A15 V$_3$Au in Pm$\bar{3}$n, scandium replacing vanadium, 1 out of 24 | HSE06 hybrid DFT (remark: doubtful: it includes the strain energy of another functional's geometry) | substitution energy E$_{sub}$ 0.02 eV